Calculated properties

Within PBE+D3, a neutral indium-on-gallium antisite defect in ordered In0.5Ga0.5S (#160) (28-site supercell, all Δμ = 0 relative to the elemental phases) (remark: doubtful: it includes the strain energy of another functional's geometry) is found to have a formation enthalpy of 0.2 eV.

A neutral antimony-on-cobalt antisite defect in CoSbS (cobalt sulfoantimonide) (#198) (24-site supercell, all Δμ = 0 relative to the elemental phases) was studied in RPBE (remark: doubtful: it includes the strain energy of another functional's geometry), where its formation enthalpy equals 4.7 eV.

Within AM05, the neutral indium vacancy (next to 4 P) in In2AlP2Sb (#44) (30-site supercell, all Δμ = 0 relative to the elemental phases) (remark: doubtful: it includes the strain energy of another functional's geometry) is found to have a formation enthalpy of 3.5 eV.

Within PET-MAD-S 1.6 (machine-learned potential), the neutral mercury self-interstitial in montroydite (mercury monoxide) (#62) (32-atom simulation cell, Hg-rich chemical potentials) (remark: doubtful: it includes the strain energy of another functional's geometry) is found to have a formation enthalpy of 2.7 eV.

A neutral gallium-on-indium antisite defect (site 1 of 2) in ordered In0.25Ga0.25Al0.5N (#8) (32-site supercell, all Δμ = 0 relative to the elemental phases) was studied in r2SCAN (remark: doubtful: it includes the strain energy of another functional's geometry), where its formation enthalpy equals -1.4 eV.

A neutral lithium interstitial defect in ordered W0.5Mo0.5Se2 (#187) (24-site supercell, all Δμ = 0 relative to the elemental phases) was studied in rVV10, where its formation enthalpy equals -0.2 eV.

Within r2SCAN, a neutral Sc vacancy in YSc3B8 (P6/mmm) (24-atom cell, from the pure elements) is found to have a formation enthalpy of 5.2 eV.

Within WC, a neutral Li interstitial in MgTe (F-43m) (32-atom cell, Mg-rich) (remark: doubtful: it includes the strain energy of another functional's geometry) is found to have a formation enthalpy of 1.0 eV.

Within r2SCAN, the neutral hafnium vacancy in HfCl4 (hafnium(IV) chloride) (#2) (30-atom simulation cell, Cl-rich chemical potentials) (remark: doubtful: it includes the strain energy of another functional's geometry) is found to have a formation enthalpy of 1.1 eV.

Within PBE, a neutral hydrogen interstitial defect in WC-type tantalum(IV) carbide (#187) (36-atom simulation cell, Ta-rich chemical potentials) (remark: doubtful: it includes the strain energy of another functional's geometry) is found to have a formation enthalpy of 0.0 eV.

Within PBEsol, the neutral indium vacancy (next to 4 P) in ordered InP0.8Sb0.2 (#82) (30-site supercell, all Δμ = 0 relative to the elemental phases) is found to have a formation enthalpy of 4.1 eV.

The neutral arsenic vacancy in AsSbSe3 (#62) (40-site supercell, all Δμ = 0 relative to the elemental phases) was studied in r²SCAN+rVV10 (remark: doubtful: it includes the strain energy of another functional's geometry), where its formation enthalpy equals 2.3 eV.

The neutral hafnium vacancy in a sheet of ordered Hf0.5Ti0.5Te2 (36-site supercell, all Δμ = 0 relative to the elemental phases) was studied in r²SCAN+D3(BJ) (remark: doubtful: it includes the strain energy of another functional's geometry), where its formation enthalpy equals 4.4 eV.

A neutral Al vacancy in YAl2 (Fd-3m) (48-atom cell, Y-rich) was studied in MACE-MPA-0 (machine-learned potential), where its formation enthalpy equals 0.9 eV.

The neutral carbon vacancy (site 3 of 4) in ordered Ge0.5Si2Sn0.5C2 (#156) (30-site supercell, all Δμ = 0 relative to the elemental phases) was studied in r²SCAN+rVV10 (remark: doubtful: it includes the strain energy of another functional's geometry), where its formation enthalpy equals 2.9 eV.

Within PBE, a neutral Ni vacancy (next to 12 Ni) in Fe2Ni3 (R-3m) (35-atom cell, Ni-rich) is found to have a formation enthalpy of 1.6 eV.

The neutral chlorine vacancy in rocksalt lithium chloride (32-atom simulation cell, Li-rich chemical potentials) was studied in PBEsol, where its formation enthalpy equals 0.8 eV.

Within LDA, a neutral Zn-on-Cd antisite in MgCdZn2O4 (P3m1) (32-atom cell, from the pure elements) (remark: doubtful: it includes the strain energy of another functional's geometry) is found to have a formation enthalpy of -1.1 eV.

Within WC, a neutral phosphorus-on-antimony antisite defect in In3NPSb (#156) (24-site supercell, all Δμ = 0 relative to the elemental phases) (remark: doubtful: it includes the strain energy of another functional's geometry) is found to have a formation enthalpy of -0.7 eV.

The neutral cadmium self-interstitial in hexagonal H2CdO2 (biaxially strained by +1% in the (0001) plane (ordered-cell indices), supercell of 45 atoms, chemical potentials of the pure elements) was studied in MACE-MPA-0+D3(BJ) (machine-learned potential), where its formation enthalpy equals 2.3 eV.

Within SevenNet-0 (machine-learned potential), the neutral scandium vacancy in Lu3ScS4 (#221) (32-site supercell, all Δμ = 0 relative to the elemental phases) is found to have a formation enthalpy of 0.6 eV.

Within PBEsol, a neutral Ca vacancy in CaSeO4 (P6222) (36-atom cell, from the pure elements) (remark: doubtful) is found to have a formation enthalpy of 11.6 eV.

A neutral indium-on-gallium antisite defect in ordered In0.75Ga0.25N (#6) (32-site supercell, all Δμ = 0 relative to the elemental phases) was studied in PBEsol+D3(BJ) (remark: doubtful: it includes the strain energy of another functional's geometry), where its formation enthalpy equals 0.6 eV.

The neutral silicon vacancy in Ge5Si (#8) (30-atom simulation cell, Ge-rich chemical potentials) was studied in PET-OMat-S (machine-learned potential), where its formation enthalpy equals 2.4 eV.